Simulation summary

Crystal	Case	Method	Remark	Core-level C 1s binding energy (from the vacuum level of the adsorbate-free surface, calibrated to one measured line) [eV]
hydroxylated m-HfO2(-111) with 2.3 terminal OH, 2.3 bridging OH and 2.3 H2O per nm²	C atom (bonded to 2 H, C and S) of intact adsorbed EtSH, coverage 0.76 per nm²	HSE06 ΔSCF on r2SCAN+rVV10 geometries	its lab check passed, but had no case like this	290.64
amorphous SiO2 with 4.1 OH per nm²	C atom (in a molecule with no bond to the surface; bonded to 3 H and C; one of 3 alike) of intact adsorbed tBuOH, coverage 0.69 per nm²	HSE06 ΔSCF on r2SCAN+rVV10 geometries	its lab check passed, but had no case like this; one small patch, and a learned potential made the glass; the surface is metastable, as it has a lower form	290.42
chlorinated α-phase Al2O3(0001) bearing 5.1 terminal chlorine (Cl) and 5.1 bridging OH groups per nm²	C atom (in C4H12NSi; bonded to 2 H, N and C; one of 2 alike) of the adsorbed product of the step O-H* + SiH2(NEt2)2 → O-SiH2(NEt2)* + HNEt2, coverage 0.73 per nm²	r2SCAN ΔSCF on r2SCAN+rVV10 geometries	its lab check passed, but had no case like this; the product may have lower forms	291.77